When beta-strontium orthosilicate [P21/c] is calculated with HSE06, the n-type Fermi surface complexity factor Nv*K* from HSE06 is 1, the HSE06 electron effective mass along the lightest direction is 0.40 m0, the HSE06 conduction-band effective mass in the heavy-mass direction is 0.47 m0, the minimum same-k energy spacing from the lowest conduction band to the next near the conduction band minimum in HSE06 is 1.06 eV, the assured electron complexity factor (HSE06) is 1 and the assured electron DOS mass mde calculated with the HSE06 hybrid functional is 0.43 m0.
We ran r2SCAN on Ba2MgO3 [C2/c] and found that its modulus of rigidity (G) is 36 GPa and its E is 94 GPa.